Relaxed structures from a DFT study of the aqueous cleavage of the Si-Br bond of Si(SiH3)3-Br (a cluster model of silicon after a halogen's etch) by OH⁻; 2 further explicit waters

They can include metastable forms and fragments. Learned potentials proposed many of the starting structures.

The reactants' complex (1 Br, 14 H, 3 O and 4 Si atoms, charge -1, singlet), relaxed in B3LYP-D4 in a continuum of water:
22
pbc="F F F"
Si -0.116 0.789 -2.441
Si -1.196 0.673 -0.357
Si -1.66 -1.498 0.401
Si -0.423 2.265 1.184
Br -3.339 1.444 -0.832
O 1.942 -2.377 -1.382
O 0.739 -0.602 2.553
O 2.211 -0.565 0.433
H 1.358 0.721 -2.292
H -0.48 2.082 -3.078
H -0.579 -0.323 -3.311
H -2.588 -2.102 -0.593
H -2.354 -1.43 1.712
H -0.457 -2.355 0.503
H -1.114 2.096 2.486
H 1.047 2.205 1.369
H -0.773 3.602 0.632
H 2.027 -1.644 -0.665
H 1.324 -0.557 1.71
H 1.076 -2.78 -1.223
H 2.224 0.314 0.029
H 1.13 0.041 3.161

The products' complex (1 Br, 14 H, 3 O and 4 Si atoms, charge -1, singlet), relaxed in B3LYP-D4 in a continuum of water:
22
pbc="F F F"
Si 0.851 1.806 0.581
Si -0.666 0.341 -0.465
Si -2.835 0.787 0.339
Si -0.603 0.697 -2.784
Br -0.897 -1.876 2.813
O -0.238 -1.27 -0.235
O 2.417 -1.301 2.416
O 2.478 -1.775 -0.375
H 2.25 1.541 0.149
H 0.5 3.201 0.197
H 0.786 1.703 2.062
H -3.716 -0.397 0.151
H -2.845 1.171 1.774
H -3.408 1.92 -0.44
H -0.896 2.127 -3.068
H -1.613 -0.141 -3.484
H 0.739 0.37 -3.337
H -0.423 -1.594 0.688
H 1.466 -1.456 2.593
H 2.51 -1.481 1.455
H 2.644 -2.703 -0.598
H 1.5 -1.67 -0.43
